First-principles data

At the transition-state theory on optB88-vdW//r²SCAN+rVV10 level, the reaction C5H10F3OSi* + H* → C5H11F3OSi at a full inhibitor layer of (dimethylamino)dimethyl(3,3,3-trifluoropropyl)silane (bound by SiMe2(C2H4CF3)(NMe2) + H* → SiC5H10F3* + C2H7N; 1.8 per nm²) on OH-terminated amorphous Al2O3 (7.2 OH nm⁻²) (supercell area of 1.11 nm²) (remark: r2SCAN+rVV10 missed its lab check on layers' densities and losses; one patch of a glass that a learned potential made; the slab has a lower form) shows a kB T² d ln k_fwd/dT at 250 °C of 1.21 eV, a lg(k_forward/s⁻¹) at 250 °C of 0.8, an Ea,des of the gaseous product at 250 °C (Arrhenius) of 1.47 eV and a log10 of the desorption rate constant of the gaseous product in s⁻¹ at 250 °C of 5.5.
According to transition-state theory on HSE06-D3(BJ)//r²SCAN+rVV10, the reaction C4H7O2* + H* → nPrCOOH at a full inhibitor layer of butanoic acid (bound by nPrCOOH + OH* → C4H7O2* + H2O; 5.0 per nm²) on OH-terminated amorphous HfO2 (6.7 OH nm⁻²) (supercell area of 1.19 nm²) (remark: r2SCAN+rVV10 missed its lab check on layers' densities and losses; one patch of a glass that a learned potential made) has a kB T² d ln k_fwd/dT at 250 °C of 1.49 eV, a lg(k_forward/s⁻¹) at 250 °C of -1.0, a log10 of the reverse rate constant in s⁻¹ at 250 °C of 12.7, an Ea,des of the gaseous product at 250 °C (Arrhenius) of 1.03 eV and a log10 of the desorption rate constant of the gaseous product in s⁻¹ at 250 °C of 8.6.